Simulation summary

crystal & functional & dopant-induced volume change [Å³] & energy retained once the dopant has been removed [eV] & absolute residual volume change after dopant removal [Å³] \\
\hline
B for Si in plane 5 (site 2, with 4 Si as neighbours) at a contact of amorphous Ti0.50Si0.50 on Si, sample 5 & r²SCAN & -10.8 & 0.00020 & 0.0056 \\
As substituting for Si in the film (site 1, 2 Ti and 4 Si neighbors) of the amorphous Ti$_{0.50}$Si$_{0.50}$/Si contact (wide sample 4) & r²SCAN & 4.02 & 0.00076 & 0.078 \\
Si-site P at the junction of amorphous Ti$_{0.50}$Si$_{0.50}$ with Si (sample no. 7, layer 2, site no. 2, local environment: 1 Ti, 4 Si) & r²SCAN & 3.47 & 0.014 & 2.1 \\
S for Ge in plane 3 (site 3, with 1 Ti, 1 Ge and 2 Si as neighbours) at a contact of amorphous Ti0.62(Si,Ge)0.38 on Si0.5Ge0.5, sample 3 & r²SCAN & -2.65 & 0.00026 & 0.16 \\
P-doped a-Ni$_{0.50}$Si$_{0.50}$/Si contact (sample 3, dopant on Si site 1 in the film, coordination 1 Ni + 3 Si) & r²SCAN & 0.730 & 0.0013 & 0.34 \\
Sb_Si at the a-Ti$_{0.50}$Si$_{0.50}$/Si contact (plane 2, site 2, 4 Si neighbours, sample 10) & r²SCAN & 7.43 & 0.00071 & 0.022 \\
Ga for Si in plane 1 (site 2, with 1 Ti, 1 Ge and 3 Si as neighbours) at a contact of amorphous Ti0.50(Si,Ge)0.50 on Si0.5Ge0.5, wide sample 9 & r²SCAN & -0.478 & 0.0014 & 0.028 \\
Se substituting for Si in the film (site 3, 6 Ti and 1 Si neighbors) of the amorphous Ti$_{0.50}$Si$_{0.50}$/Si contact (wide sample 8) & r²SCAN & 2.29 & 0.00016 & 0.31 \\
S-doped a-Ti$_{0.33}$Si$_{0.67}$/Si contact (sample 1, dopant on Si site 12 in the film, coordination 4 Ti + 4 Si) & r²SCAN & 3.59 & 0.00 & 0.0085 \\
gallium impurity occupying silicon site 1 in plane 3, surrounded by 4 Si, at an amorphous Ti$_{0.50}$Si$_{0.50}$ contact on silicon (wide sample 6) & r²SCAN & 1.70 & -8e-05 & 0.048 \\
aluminum incorporated on the silicon site surrounded by 1 Ti, 2 Ge and 2 Si (plane 1, site 2) in sample 9 of Si$_{0.5}$Ge$_{0.5}$ contacted with amorphous Ti$_{0.50}$(Si,Ge)0.50 & r²SCAN & -0.415 & 0.00053 & 0.41 \\
P_i in the a-Ti$_{0.50}$(Si,Ge)0.50 layer of a contact to Si$_{0.5}$Ge$_{0.5}$ (site 1, coordination 1 Ti + 2 Ge + 4 Si, sample 14) & r²SCAN & 11.6 & 0.00040 & 0.10 \\
Sb for Si in plane 5 (site 1, with 1 Ge and 3 Si as neighbours) at a contact of amorphous Ti0.33(Si,Ge)0.67 on Si0.5Ge0.5, sample 4 & r²SCAN & 9.18 & 0.00054 & 0.037 \\
In substituting for Si in atomic plane 2 of the interface between amorphous Ti$_{0.33}$(Si,Ge)0.67 and Si$_{0.5}$Ge$_{0.5}$ (site 1, coordinated by 1 Ge and 3 Si, sample 4) & r²SCAN & 8.11 & 0.00065 & 0.16 \\
In_Si at the a-Ti$_{0.33}$Si$_{0.67}$/Si contact (plane 2, site 1, 4 Si neighbours, sample 2) & r²SCAN & 9.03 & 0.00024 & 0.40 \\